- CsCl-type YCd, r2SCAN-relaxed structure: HSE06 + Boltzmann transport with a constant relaxation time (remark: the same calculation in r2SCAN missed its lab check on Hall coefficients for a constant mean free path) normal Hall coefficient at 295 K (low field, negative for n-type conduction) 1.22 ×10⁻¹⁰ m³/C